Simulation summary

When the (101) surface of CaRuB in P4/nmm (10.6 Å film) is calculated with DFT (LDA) (remark: doubtful: it includes the strain energy of another functional's geometry), the surface energy is 1.44 J/m^2. We ran DFT-HSE06 on the (010) surface of SrI2 in Pbca (22.7 Å film) and found that its surface energy is 0.17 J/m^2. We ran DFT-r2SCAN on a (110) slab of tetragonal Sc₂RuSn in P4/mmm, #123 (4.5 Å thick film) and found that its surface energy is 1.35 J/m^2. When the (110) surface of GdCu in Pm-3m (9.7 Å film) is calculated with PBEsol+SOC, the surface energy is 1.06 J/m^2. When a (112̄0) slab of hexagonal TaWCN in P6̄m2, #187 (4.4 Å thick film) is calculated with DFT-PBEsol, the surface energy is 3.52 J/m^2. When the (001) surface of YWN2 in Pnma (10.4 Å film) is calculated with rev-vdW-DF2 (remark: doubtful: it includes the strain energy of another functional's geometry), the surface energy is 2.66 J/m^2. When a (112̄0) slab of rhombohedral Ba₂PdGe in R3m, #160 (9.0 Å thick film) is calculated with vdW-DF3-opt1 (remark: doubtful: it includes the strain energy of another functional's geometry), the surface energy is 0.63 J/m^2. We ran DFT-HSE06 on the (100) surface of ScNi2P2 in I4/mmm (3.7 Å film) (remark: doubtful: it includes the strain energy of another functional's geometry) and found that its surface energy is 1.66 J/m^2. We ran r²SCAN+D3(BJ) on a (100) slab of orthorhombic AgBiSF₂ in Cmcm, #63 (7.6 Å thick film) (remark: doubtful: the cells may differ in a second way, such as a distortion that only some of them made, so their differences needn't come from the stated change) and found that its surface energy is 0.38 J/m^2. We ran DFT-r2SCAN on a (010) slab of orthorhombic NiBi₃ in Pnma, #62 (10.2 Å thick film) and found that its surface energy is 0.45 J/m^2. When a (001) slab of tetragonal HfTaSi in I4/mmm, #139 (7.2 Å thick film) is calculated with DFT-HSE06 (remark: doubtful: it includes the strain energy of another functional's geometry), the surface energy is 2.05 J/m^2. When the (11-20) surface of Ca2LaAg2Ge2 in R-3m (9.1 Å film) is calculated with r²SCAN+SOC (remark: doubtful: it includes the strain energy of another functional's geometry), the surface energy is 0.93 J/m^2. We ran DFT-PBEsol on the (10-11) surface of Mg4Au2In in R-3m (7.9 Å film) and found that its surface energy is 0.86 J/m^2. We ran DFT-r2SCAN on the (001) surface of Nb6Mo5Ru in Immm (6.8 Å film) and found that its surface energy is 2.99 J/m^2. When a (101̄0) slab of Nb₂Ni₃Si Laves phase (12.5 Å thick film) is calculated with vdW-DF3-opt2 (remark: doubtful: it includes the strain energy of another functional's geometry), the surface energy is 2.71 J/m^2. We ran PET-MAD-S 1.6 (machine-learned potential) on the (110) surface of WRuGe2 in Fm-3m (4.3 Å film) and found that its surface energy is 1.13 J/m^2. When a (010) slab of orthorhombic MnFe₂Co₃ in Cmmm, #65 (6.0 Å thick film) is calculated with DFT-r2SCAN (remark: doubtful: it includes the strain energy of another functional's geometry), the surface energy is 2.43 J/m^2. When a (101̄0) slab of D019 WIr₃ (19.0 Å thick film) is calculated with DFT-HSE06 (remark: doubtful: it includes the strain energy of another functional's geometry), the surface energy is 3.37 J/m^2. When a (110) slab of wolframite-type magnesium molybdate (10.9 Å thick film) is calculated with DFT-PBEsol, the surface energy is 0.77 J/m^2. When a (010) slab of monoclinic Hf₂CoSn in P2₁/m, #11 (3.6 Å thick film) is calculated with DFT-PBEsol, the surface energy is 1.81 J/m^2. We ran DFT-r2SCAN on a (110) slab of monoclinic Ta₂SnO₆ in C2/m, #12 (3.5 Å thick film) (remark: doubtful: the cell's symmetry or starting geometry may have kept it from a lower structure) and found that its surface energy is 0.70 J/m^2. We ran DFT-HSE06 on a (100) slab of tetragonal Sr₂ScO₃F in P4/nmm, #129 (8.0 Å thick film) and found that its surface energy is 0.76 J/m^2. When a (010) slab of orthorhombic CaCuBi in Pnma, #62 (11.5 Å thick film) is calculated with DFT-HSE06 (remark: doubtful: it includes the strain energy of another functional's geometry), the surface energy is 0.67 J/m^2. We ran BLYP on the (11-20) surface of La2YSc in R3m (7.0 Å film) (remark: doubtful: it includes the strain energy of another functional's geometry) and found that its surface energy is 0.76 J/m^2. We ran DFT-HSE06 on the (010) surface of Fe5Ni in C2/m (10.9 Å film) (remark: not the ground state; doubtful: it includes the strain energy of another functional's geometry) and found that its surface energy is 0.77 J/m^2. When the (100) surface of RhNi4 in I4/m (8.4 Å film) is calculated with DFT-PBEsol, the surface energy is 2.77 J/m^2. We ran AM05 on a (010) slab of orthorhombic SrAu₂AgGe in Imm2, #44 (9.0 Å thick film) (remark: doubtful: it includes the strain energy of another functional's geometry) and found that its surface energy is 0.90 J/m^2. We ran DFT-PBEsol on a (110) slab of tetragonal MgY₅Sc₄ in P4/mmm, #123 (7.3 Å thick film) and found that its surface energy is 1.12 J/m^2. When a (010) slab of monoclinic Sr₂AlGeP in P2₁/m, #11 (12.7 Å thick film) is calculated with DFT (LDA) (remark: doubtful: it includes the strain energy of another functional's geometry), the surface energy is 1.00 J/m^2. We ran DFT (LDA) on a (0001) slab of hexagonal lanthanum bromide (20.0 Å thick film) (remark: doubtful: it includes the strain energy of another functional's geometry) and found that its surface energy is 0.44 J/m^2. When a (110) slab of orthorhombic Sc₂GaTe in Cmcm, #63 (8.0 Å thick film) is calculated with DFT-r2SCAN, the surface energy is 1.31 J/m^2. We ran DFT-HSE06 on the (001) surface of V2MoO6 in P42/mnm (12.3 Å film) (remark: doubtful: it includes the strain energy of another functional's geometry) and found that its surface energy is -0.53 J/m^2.